TiHfSr2O6 (space group I4/m, No. 87) | PBE (remark: doubtful: the cell and its end members may not have kept one structure) | SrTiO3–SrHfO3 mixing energy (I4/mcm endmembers as reference): 8.661 meV/atom